Calculated properties

RPBE ΔSCF on r2SCAN+rVV10 geometries run on clean TiN(100), C atom (in C9H17HfN2; bonded to H, 2 C and Hf; one of 5 alike) of the adsorbed product of the step HfCp(NMe2)3 → Hf(C5H5)(NMe2)2* + NMe2*, adsorbed at an areal density of 0.86/nm² (remark: its lab check passed, but had no case like this; the program warned about the relaxation's electronic state; the product may have lower forms) finished: core-level C 1s binding energy (from the Fermi level, calibrated to one measured line) = 285.31 eV
PBEsol ΔSCF on r2SCAN+rVV10 geometries run on α-cristobalite SiO2(101) with 4.9 single silanols per nm², C atom (in C7H5O2Ru; bonded to O and Ru; one of 2 alike) of the adsorbed product of the step O-H* + RuCpEt(CO)2 → O-Ru(C5H5)(CO)2* + C2H6, coverage 0.61 per nm² (remark: its lab check passed, but had no case like this; the product may have lower forms) finished: core-level C 1s binding energy (from the vacuum level of the adsorbate-free surface, calibrated to one measured line) = 293.42 eV
RPBE ΔSCF on r2SCAN+rVV10 geometries run on gaseous (3-dimethylaminopropyl)dimethylindium (InMe2(dmp)), C atom (bonded to 2 H and 2 C), free gas-phase molecule (remark: its lab check passed, but lacked some of these elements) finished: core-level C 1s binding energy (from the vacuum level, calibrated to one measured line) = 290.31 eV, core-level C 1s binding-energy shift (relative to C bonded to 4 H in gaseous CH4) = -0.53 eV
PBEsol ΔSCF on r2SCAN+rVV10 geometries run on (111) facet of MgO, hydroxylated to 13.1 bridging OH per nm², C atom (in CH3O3S; bonded to 3 H and S) of the adsorbed product of the step OH* + MeSO3H → O3SMe* + H2O, adsorbed at an areal density of 1.09/nm² (remark: its lab check passed, but had no case like this; the product may have lower forms) finished: core-level C 1s binding energy (from the vacuum level of the adsorbate-free surface, calibrated to one measured line) = 289.03 eV
HSE06 ΔSCF on r2SCAN+rVV10 geometries run on gaseous pentamethylcyclopentadiene (C5Me5H), C atom (bonded to 3 H and C; C-C 1.53 Å), free gas-phase molecule finished: core-level C 1s binding energy (from the vacuum level, calibrated to one measured line) = 290.27 eV, core-level C 1s binding-energy shift (relative to C bonded to 4 H in gaseous CH4) = -0.57 eV
r2SCAN ΔSCF on r2SCAN+rVV10 geometries run on β-Si3N4 (0001) facet functionalized with NH2 at 6.0/nm² and NH at 6.0/nm², C atom (bonded to H and 2 C) of intact adsorbed hexafluoroacetylacetone (enol), adsorbed at an areal density of 0.67/nm² (remark: its lab check passed, but had no case like this; at best metastable, as a reacted form is lower) finished: core-level C 1s binding energy (from the vacuum level of the adsorbate-free surface, calibrated to one measured line) = 287.74 eV
r2SCAN ΔSCF on r2SCAN+rVV10 geometries run on amorphous HfO2 with a surface OH density of 6.7 nm⁻², C atom (bonded to 3 H and C; one of 3 alike) of intact adsorbed tBuCOOH, adsorbed at an areal density of 0.84/nm² (remark: its lab check passed, but had no case like this; one small patch, and a learned potential made the glass; at best metastable, as a reacted form is lower) finished: core-level C 1s binding energy (from the vacuum level of the adsorbate-free surface, calibrated to one measured line) = 289.64 eV
PBEsol ΔSCF on r2SCAN+rVV10 geometries run on bare Rh(111), C atom (bonded to H and 2 C, and to Rh of the surface; C-C 1.44 to 1.46 Å, C-surface Rh 2.20 Å) of intact adsorbed Ru(EtCp)2, coverage 1.01 per nm² (remark: its lab check passed, but had no case like this; partly dissociated, with a bond stretched by over 18%) finished: core-level C 1s binding energy (from the Fermi level, calibrated to one measured line) = 284.14 eV
r2SCAN ΔSCF on r2SCAN+rVV10 geometries run on amorphous Al2O3 with a surface OH density of 7.2 nm⁻², C atom (in CHO2; bonded to H and 2 O) of reacted HCOOH (split into CHO2 (on Al) and H (on O)), adsorbed at an areal density of 0.90/nm² (remark: one small patch, and a learned potential made the glass; the surface is metastable, as it has a lower form; other products may be lower; less sure, as electrons probably drifted into a level that the hole pulls down) finished: core-level C 1s binding energy (from the vacuum level of the adsorbate-free surface, calibrated to one measured line) = 294.25 eV
r2SCAN ΔSCF on r2SCAN+rVV10 geometries run on clean Mo(110) surface, C atom (in CO; bonded to O, and to 3 Mo of the surface) of reacted COS (split into CO (on Mo) and S (on Mo)), adsorbed at an areal density of 0.89/nm² (remark: its lab check passed, but had no case like this; other products may be lower) finished: core-level C 1s binding energy (from the Fermi level, calibrated to one measured line) = 284.70 eV
PBEsol ΔSCF on r2SCAN+rVV10 geometries run on clean Cu(111) surface, C atom (bonded to 2 H and O, and to Cu of the surface) of intact adsorbed HCHO, adsorbed at an areal density of 1.14/nm² finished: core-level C 1s binding energy (from the Fermi level, calibrated to one measured line) = 284.37 eV
r2SCAN ΔSCF on r2SCAN+rVV10 geometries run on clean W(110) surface, C atom (bonded to 2 H and 2 C) of intact adsorbed EtCOOH, adsorbed at an areal density of 0.88/nm² (remark: its lab check passed, but had no case like this) finished: core-level C 1s binding energy (from the Fermi level, calibrated to one measured line) = 284.98 eV